{"formula": "Mo2 Nb2 S1 Se7", "sg": "P3m1", "xc": "hybrid DFT (HSE06)", "remark": "doubtful: it includes the strain energy of another functional's geometry", "formation energy per atom [eV/atom]": -0.9}
{"formula": "BaPtIrGe2", "sg": "I-4m2", "xc": "DFT (r2SCAN)", "formation energy per atom [eV/atom]": -0.7}
{"formula": "4H-SiC", "sg": "P6₃mc", "xc": "DFT-LDA", "formation energy per atom [eV/atom]": -0.3, "experimental value": "formation enthalpy -66.6 kJ/mol (4H)"}
{"formula": "Ir1 P1 Y1", "sg": "P-62m", "xc": "DFT (r2SCAN)", "formation energy per atom [eV/atom]": -1.2}